DFT results

* bare a-InGaZnO4, F atom (in a molecule with no bond to the surface; bonded to Cl; 0.4 Å above the adsorbate-free surface's top heavy atom) of intact adsorbed ClF3, adsorbed at an areal density of 0.86/nm²: r²SCAN+rVV10 (remark: one small patch, and a learned potential made the glass; partly dissociated, with a bond stretched by over 18%; at best metastable, as a reacted form is lower) r(F-Cl) 1.68 Å
* Al2O3 (amorphous, 7.2 surface OH per nm²), F atom (bonded to Cl; one of 2 alike) of intact adsorbed ClF3, adsorbed at an areal density of 0.90/nm²: r²SCAN+rVV10 (remark: one small patch, and a learned potential made the glass; the surface is metastable, as it has a lower form; at best metastable, as a reacted form is lower) r(F-Cl) 1.71 Å, height relative to the topmost heavy atom of the surface before adsorption 1.4 Å